Calculated properties

crystal & space group & case & theory & remark & result \\
\hline
elemental tantalum (Ta) & Im-3m, No. 229 & ruthenium on a tantalum site at a coherent twin boundary (CTB) on (112), after a lateral shift from the ideal structure & RPBE on r2SCAN geometries & not checked against measurements & segregation energy at the site closest to the fault plane (negative = bound) 0.243 eV; E_seg at the most stable site near the fault, negative for binding 0.080 eV \\
gallium mononitride (GaN) & F-43m, No. 216 & antimony replacing nitrogen at the intrinsic stacking fault on the (111) plane, charge state 0 & PBEsol on r2SCAN geometries & not checked against measurements & segregation energy at the site closest to the fault plane (negative = bound) 0.097 eV; E_seg at the most stable site near the fault, negative for binding -0.025 eV \\
SiC & F-43m & N on Si's site at the intrinsic stacking fault on (111), charge +1 & PBEsol on rescaled r2SCAN geometries (VASP) & not checked against measurements; uncertain by about 0.01 eV from the potential step across the fault & dopant segregation energy at the site closest to the fault plane, taken from the side of the polar fault with the lower dopant energy, negative values meaning segregation is favored 0.135 eV; minimum segregation energy over sites near the planar fault, for the side of the polar fault on which the defect has the lower energy, negative if bound to the fault -0.004 eV \\
gallium monophosphide (GaP) & F-43m, No. 216 & bismuth replacing phosphorus at the intrinsic stacking fault on the (111) plane, charge state 0 & PBEsol on rescaled r2SCAN geometries (VASP) & not checked against measurements & segregation energy at the site closest to the fault plane (negative = bound) -0.048 eV \\
InSb & F-43m & interstitial H at the intrinsic stacking fault on (111), charge +1 & r2SCAN & not checked against measurements & minimum segregation energy over sites in the planar fault, for the side of the polar fault on which the defect has the lower energy, negative if bound to the fault -0.036 eV \\
Al in place of one Rh atom in the top plane of the Rh(110) surface & - & - & RPBE on rescaled rev-vdW-DF2 geometries & the same calculation in rev-vdW-DF2 missed its lab check on pure metals; reference state: run without spin, though it may be magnetic & E_seg (vs. equivalent site 5.2 Å deep, negative when this site is preferred) -0.22 eV \\
elemental ruthenium (Ru) & Fm-3m, No. 225 & O interstitial at the (111) intrinsic stacking fault & RPBE on rescaled r2SCAN geometries (VASP) & not checked against measurements & defect–fault interaction energy at the energetically preferred fault site, negative if attractive 0.350 eV; E_seg at the most stable site near the fault, negative for binding 0.107 eV \\
gallium(III) antimonide (GaSb) & F-43m, No. 216 & Be substituting for Ga at the (110) antiphase boundary, charge state -1 & r2SCAN (VASP) & not checked against measurements & segregation energy at the site closest to the fault plane (negative = bound) 0.196 eV; E_seg at the most stable site near the fault, negative for binding -0.014 eV \\
zinc telluride (ZnTe) & F-43m, No. 216 & aluminum on a zinc site at a coherent twin boundary (CTB) on (111), rotation-type twin, total supercell charge +1 & HSE06 on r2SCAN geometries & not checked against measurements & dopant segregation energy at the site closest to the fault plane, taken from the side of the polar fault with the lower dopant energy, negative values meaning segregation is favored 0.002 eV; minimum segregation energy over sites near the planar fault, for the side of the polar fault on which the defect has the lower energy, negative if bound to the fault -0.002 eV \\
elemental silicon (Si) & Fd-3m, No. 227 & Li interstitial at the (111) intrinsic stacking fault, charge state +1 & HSE06 on r2SCAN geometries (VASP) & not checked against measurements & defect–fault interaction energy at the energetically preferred fault site, negative if attractive -0.129 eV \\
platinum (Pt) & Fm-3m, No. 225 & chromium replacing platinum at the intrinsic stacking fault on the (111) plane & RPBE on r2SCAN geometries & not checked against measurements & segregation energy at the site closest to the fault plane (negative = bound) 0.040 eV; E_seg at the most stable site near the fault, negative for binding -0.027 eV \\
Sb in place of one Ni atom 1.7 Å below the Ni/Si-terminated NiSi(111) surface & - & axes b < a < c, Sb relaxes off the site & BEEF-vdW on rescaled rev-vdW-DF2 geometries & the same calculation in rev-vdW-DF2 missed its lab check on pure metals; a host atom moved far off its site; metastable, as the impurity lies over 1 eV lower away from the site; reference state: metastable, as a structure with a displaced host atom lies over 1 eV lower & E_seg (vs. equivalent site 4.0 Å deep, negative when this site is preferred) -1.37 eV \\
Sb in place of one Zr atom 1.1 Å below the Si-terminated ZrSi2(021) surface & - & axes c < a < b, Sb relaxes off the site & r2SCAN+rVV10 on rescaled rev-vdW-DF2 geometries & the same calculation in rev-vdW-DF2 missed its lab check on pure metals; reference state: metastable, as a structure with a displaced host atom lies lower & E_seg (vs. equivalent site 4.6 Å deep, negative when this site is preferred) -2.16 eV \\
iridium (Ir) & Fm-3m, No. 225 & hafnium replacing iridium at the intrinsic stacking fault on the (111) plane & PBEsol on r2SCAN geometries & not checked against measurements & segregation energy at the site closest to the fault plane (negative = bound) -0.356 eV \\
single substitutional Mo impurity in the surface plane of Ti(0001) & - & - & BEEF-vdW on rescaled rev-vdW-DF2 geometries & the same calculation in rev-vdW-DF2 missed its lab check on pure metals; magnetic, but relaxed without spin; reference state: run without spin, though it may be magnetic & E_seg (vs. equivalent site 4.5 Å deep, negative when this site is preferred) -0.22 eV \\
Ge & Fd-3m & interstitial Au at the intrinsic stacking fault on (111), charge +1 & HSE06 on r2SCAN geometries (VASP) & not checked against measurements; the reference site may not be converged & defect–fault interaction energy at the energetically preferred fault site, negative if attractive -0.230 eV \\
indium monoarsenide (InAs) & F-43m, No. 216 & titanium replacing indium at the intrinsic stacking fault on the (111) plane, charge state +1 & PBEsol on rescaled r2SCAN geometries (VASP) & not checked against measurements; uncertain by about 0.005 eV from the potential step across the fault & dopant segregation energy at the site closest to the fault plane, taken from the side of the polar fault with the lower dopant energy, negative values meaning segregation is favored -0.066 eV \\
copper (Cu) & Fm-3m, No. 225 & Cu-site Pd at the energy barrier top for 1/6[11-2] shear on (111) & RPBE on r2SCAN geometries & not checked against measurements & segregation energy at the site closest to the fault plane (negative = bound) -0.023 eV \\
aluminium arsenide (AlAs) & F-43m, No. 216 & phosphorus replacing arsenic at the intrinsic stacking fault on the (111) plane, charge state 0 & r2SCAN & not checked against measurements & segregation energy at the site closest to the fault plane (negative = bound) 0.005 eV; E_seg at the most stable site near the fault, negative for binding 0.001 eV; change in fault energy per 1% of sites, estimated for a dilute random solid solution -0.1 mJ/m² \\
boron nitride (BN) & F-43m, No. 216 & arsenic on a boron site at a coherent twin boundary (CTB) on (111), rotation-type twin, total supercell charge 0 & HSE06 on r2SCAN geometries & not checked against measurements & segregation energy at the site closest to the fault plane (negative = bound) -0.016 eV; E_seg at the most stable site near the fault, negative for binding -0.080 eV \\
nickel monoaluminide (NiAl) & Pm-3m, No. 221 & Ni vacancy at the (112) antiphase boundary, 1/2[11-1] translation across the fault plane & r2SCAN & not checked against measurements & segregation energy at the site closest to the fault plane (negative = bound) 0.251 eV; E_seg at the most stable site near the fault, negative for binding -0.133 eV \\
columbium (Nb) & Im-3m, No. 229 & Nb vacancy at the coherent (112) twin boundary, after a lateral shift from the ideal structure & PBEsol on r2SCAN geometries & not checked against measurements & segregation energy at the site closest to the fault plane (negative = bound) -0.144 eV; E_seg at the most stable site near the fault, negative for binding -0.329 eV \\
gallium monoarsenide (GaAs) & F-43m, No. 216 & phosphorus replacing arsenic at the intrinsic stacking fault on the (111) plane, charge state 0 & r2SCAN (VASP) & not checked against measurements & segregation energy at the site closest to the fault plane (negative = bound) 0.008 eV; E_seg at the most stable site near the fault, negative for binding 0.000 eV \\
hafnium metal (Hf) & P63/mmc, No. 194 & Nb substituting for Hf at the I2 intrinsic stacking fault on (0001) & r2SCAN & not checked against measurements & segregation energy at the site closest to the fault plane (negative = bound) -0.182 eV \\
molybdenum (Mo) & Im-3m, No. 229 & Mo-site Sn at the energy barrier top for 1/2[11-1] shear on (112) & PBEsol on r2SCAN geometries & not checked against measurements & segregation energy at the site closest to the fault plane (negative = bound) -0.791 eV \\
gold (Au) & Fm-3m, No. 225 & molybdenum on a gold site at a coherent twin boundary (CTB) on (111) & r2SCAN & not checked against measurements & segregation energy at the site closest to the fault plane (negative = bound) 0.063 eV; E_seg at the most stable site near the fault, negative for binding 0.019 eV \\
indium mononitride (InN) & P63mc, No. 186 & O replacing N at the I_1 fault, (0001) plane,, charge state +1 & PBEsol on r2SCAN geometries & not checked against measurements & dopant segregation energy at the site closest to the fault plane, taken from the side of the polar fault with the lower dopant energy, negative values meaning segregation is favored 0.085 eV; minimum segregation energy over sites near the planar fault, for the side of the polar fault on which the defect has the lower energy, negative if bound to the fault 0.004 eV \\
C in place of one Co atom 0.1 Å below the Co/Si-terminated CoSi(100) surface & - & C relaxes off the site & rev-vdW-DF2 & this method missed its lab check on pure metals; reference state: run without spin, though it may be magnetic & E_seg (vs. equivalent site 4.3 Å deep, negative when this site is preferred) -2.07 eV \\
metallic silver (Ag) & Fm-3m, No. 225 & antimony on a silver site at a coherent twin boundary (CTB) on (111) & RPBE on rescaled r2SCAN geometries (VASP) & not checked against measurements & segregation energy at the site closest to the fault plane (negative = bound) -0.018 eV \\
ruthenium monoaluminide (RuAl) & Pm-3m, No. 221 & Al substituting for Ru at the (112) antiphase boundary, 1/2[11-1] translation, with the structure then moved off ideal parallel to the fault plane & PBEsol on r2SCAN geometries & not checked against measurements & segregation energy at the site closest to the fault plane (negative = bound) -0.758 eV \\
C replacing one Rh atom at a depth of 0.5 Å in Si-terminated RhSi(011) (MnP structure) & - & carbon atom shifts off its nominal site on relaxing, crystal axes b < a < c & rev-vdW-DF2 & this method missed its lab check on pure metals; reference state: a whole plane shifted sideways, so it may depend on the slab's size & E_seg (vs. equivalent site 3.3 Å deep, negative when this site is preferred) -0.11 eV \\
single S-for-Cu substitution 1.0 Å under the terminating Al plane of θ-CuAl2(001) & - & S displaced from the lattice site after relaxation & r2SCAN+rVV10 on rescaled rev-vdW-DF2 geometries & the same calculation in rev-vdW-DF2 missed its lab check on pure metals; reference state: a host atom moved far off its site & E_seg (vs. equivalent site 3.5 Å deep, negative when this site is preferred) -2.73 eV \\